* InSnCrCl6 in P3, no. 143: r2SCAN+rVV10 hole mass (harmonic mean over directions) 1.983 m_e, shear modulus (Hill average) 7.31 GPa, Young's modulus (Hill average) 19.76 GPa, elastic constant C11 51.93 GPa, elastic constant C12 22.19 GPa, elastic constant C13 8.55 GPa